DFT results

formula  space group  method  remark  ΔE_mix vs. F-43m MgSO4 and F-43m MgTeO4 [meV/atom]
Mg2TeSO8  P-4m2  SevenNet-l3i5 (machine-learned potential)  -  9.714
Mg4TeS3O16  P-43m  hybrid DFT (HSE06)  doubtful: it includes the strain energy of another functional's geometry  12.94